First-principles data

[MnCl₄(H₂O)₂]⁻ anion in water, OC-6 geometry, quintet by B3LYP-D4/C-PCM with no outer waters => length of the shortest Mn–Cl bond 2.321 Å, longest bonded Mn–Cl distance 2.327 Å, manganese–water bond length 2.329 Å